DFT results

| Formula | System | Method | Remark | Result |
|---|---|---|---|---|
| a-InGaO (In:Ga = 2:1) | In atom (bonded to 6 O; 3.59 Å from the defect) at an O vacancy (charge 0; the missing O was bonded to 2 In and 1 Ga; nearest metals Ga at 1.6 Å, In at 1.9 Å, In at 2.6 Å, Ga at 3.1 Å and In at 3.6 Å) | LAK on r2SCAN geometries | such values missed their lab check, which had only other elements; a learned potential made the glass | quadrupole coupling C_Q of ¹¹⁵In 276 MHz |
| non-crystalline In–Ga–Zn oxide with [In]:[Ga]:[Zn] = 3:1:1 | In atom (with a share of the trapped electrons; neighbours O at 2.12, 2.16, 2.18 and 2.44 Å; nearest metal Ga at 2.70 Å; 1.44 Å from the defect) at an O vacancy with one H 2.9 Å away (charge -1; as H on metal; the missing O was bonded to 2 In, 1 Ga and 1 Zn; the metals nearest to the vacant site are In at 1.4 Å, Ga at 1.7 Å, In at 2.5 Å, Zn at 2.5 Å and In at 3.6 Å) | HSE06 on r2SCAN geometries | such values missed their lab check, which had only other elements; a learned potential made the glass; metals trap two of the electrons, and in HSE06 such forms are almost never as stable as charge +1 | quadrupole coupling C_Q of ¹¹⁵In -226 MHz; field-gradient asymmetry η 0.56 |
| a-InZnO (In:Zn = 5:1) | In atom (bonded to 5 O at 2.09 to 2.16 Å) (the lower in coupling of 2 such), defect-free, melt-quenched sample 4 | DFT (r2SCAN) | such values missed their lab check, which had only other elements; a learned potential made the glass | quadrupole coupling C_Q of ¹¹⁵In -187 MHz; field-gradient asymmetry η 0.72 |
| In<sub>2</sub>O<sub>3</sub> in the amorphous state | In atom (bonded to 6 O at 2.11 to 2.58 Å), defect-free, melt-quenched sample 5 | HSE06 on r2SCAN geometries | such values missed their lab check, which had only other elements; a learned potential made the glass | quadrupole coupling C_Q of ¹¹⁵In 226 MHz |
| non-crystalline In–Ga–Zn oxide with [In]:[Ga]:[Zn] = 3:2:1 | In atom (bonded to 6 O; 3.64 Å from the defect) at an O vacancy (charge 0; the missing O was bonded to 3 In and 1 Ga; nearest metals Ga at 1.6 Å, In at 2.0 Å, In at 2.6 Å, In at 2.6 Å and In at 3.6 Å) | HSE06 on r2SCAN geometries | such values missed their lab check, which had only other elements; a learned potential made the glass | quadrupole coupling C_Q of ¹¹⁵In -190 MHz |
| amorphous In-Ga-Zn oxide (In:Ga:Zn = 10:1:1) | In atom (bonded to 6 O at 2.01 to 2.56 Å), defect-free, quenched sample 7 | DFT (r2SCAN) | such values missed their lab check, which had only other elements; a learned potential made the glass | quadrupole coupling C_Q of ¹¹⁵In -339 MHz; field-gradient asymmetry η 0.84 |
| non-crystalline In–Ga–Zn oxide with [In]:[Ga]:[Zn] = 2:3:1 | In atom (neighbours O at 2.02, 2.04, 2.07, 2.18 and 2.40 Å; nearest metal Ga at 2.90 Å; 2.54 Å from the defect) at an O vacancy (charge +2; the missing O was bonded to 1 In and 2 Ga; nearest metals Ga at 2.4 Å, In at 2.5 Å, Ga at 3.4 Å, In at 3.4 Å and Ga at 3.4 Å) | DFT (r2SCAN) | such values missed their lab check, which had only other elements; a learned potential made the glass; includes a lasting rearrangement of the glass | quadrupole coupling C_Q of ¹¹⁵In 307 MHz; field-gradient asymmetry η 0.52 |
| amorphous In-Ga-Zn oxide (In:Ga:Zn = 4:1:1) | In atom (bonded to 6 O at 2.14 to 2.25 Å), defect-free, quenched sample 5 | HSE06 on r2SCAN geometries | such values missed their lab check, which had only other elements; a learned potential made the glass | quadrupole coupling C_Q of ¹¹⁵In 162 MHz |
| a-InZnO (In:Zn = 1:1) | In atom (bonded to 5 O; 3.65 Å from the defect) at an O vacancy (charge +2; the missing O was bonded to 2 In and 2 Zn; nearest metals In at 2.2 Å, Zn at 2.3 Å, Zn at 2.5 Å, In at 2.7 Å and Zn at 2.9 Å) | LAK on r2SCAN geometries | such values missed their lab check, which had only other elements; a learned potential made the glass; includes a lasting rearrangement of the glass | quadrupole coupling C_Q of ¹¹⁵In 340 MHz |
| a-InZnO (In:Zn = 2:1) | In atom (neighbours O at 2.07, 2.19, 2.22, 2.27 and 2.35 Å; H at 1.83 Å; nearest metal In at 3.12 Å; 1.83 Å from the defect) at interstitial H (charge -1; as H on metal; nearest metals In at 1.8 Å, In at 2.1 Å, In at 2.4 Å, Zn at 3.0 Å and Zn at 3.1 Å) | LAK on r2SCAN geometries | such values missed their lab check, which had only other elements; a learned potential made the glass; usually not the lowest form at this charge | quadrupole coupling C_Q of ¹¹⁵In -293 MHz; field-gradient asymmetry η 0.26 |
| non-crystalline In–Ga–Zn oxide with [In]:[Ga]:[Zn] = 2:1:3 | In atom (with a share of the trapped electrons; neighbours O at 2.08, 2.19, 2.25 and 2.64 Å; nearest metal Ga at 2.58 Å; 3.75 Å from the defect) at interstitial H (charge -1; as a hydroxyl; nearest metals Zn at 2.4 Å, Ga at 2.5 Å, Ga at 2.5 Å, Ga at 2.6 Å and Zn at 3.3 Å) | HSE06 on r2SCAN geometries | such values missed their lab check, which had only other elements; a learned potential made the glass; metals trap two of the electrons, and in HSE06 such forms are almost never as stable as charge +1; includes a lasting rearrangement of the glass | quadrupole coupling C_Q of ¹¹⁵In -500 MHz; field-gradient asymmetry η 0.42 |